Computed values

TiTaN2 (I41/amd, no. 141), F interstitial, most stable site, F next to 1 Ti and 2 Ta and 4 N, host N displaced off the lattice sites, F taken from F2 gas | r2SCAN meta-GGA (remark: not checked against measurements; the real crystal is probably full of vacancies, unlike this ideal one) | solution energy (without zero-point energy) 1.09 eV | solution energy (with zero-point energy) 1.14 eV
hydroxylated monoclinic HfO2(001), with 7.6 bridging OH per nm², reaction O-H* + TiCl4 → O-TiCl3* + HCl (first ligand exchange), 1.06 nm² cell | rev-vdW-DF2//r²SCAN+rVV10 (remark: r2SCAN+rVV10 missed its lab check on barriers; a lower path may exist) | activation barrier (from the adsorbed state) 1.39 eV | transition-state energy (relative to the separated reactants) -0.42 eV | reverse barrier (from an intermediate) 1.30 eV
AlH3(N(CH3)3) adsorbed on Al-terminated Ni2Al3(10-11) | detailed balance with unit sticking on RPBE//rev-vdW-DF2 (remark: the same calculation in rev-vdW-DF2 missed its lab check on binding energies) | log10 of the desorption rate constant in s⁻¹ (200 °C) 5.1 | log10 of the desorption rate constant in s⁻¹ (300 °C) 7.3 | log10 of the desorption rate constant in s⁻¹ (400 °C) 8.8
hydroxylated monoclinic ZrO2(-111), with 4.5 bridging OH per nm², surface Zr atom (bonded to 6 O and H, and to C of the adsorbate; 1.3 Å below the adsorbate-free surface's top heavy atom) beside intact adsorbed ZnEt2, coverage 0.75 per nm² | PBEsol ΔSCF on r²SCAN+rVV10 geometries (remark: its lab check passed, but had no case like this; its calibration, in a metal, may not carry over; a bond of the surface opens; less sure for a transition metal in a compound) | core-level Zr 3d5/2 binding energy (from the vacuum level of the adsorbate-free surface, calibrated to one measured line) 185.93 eV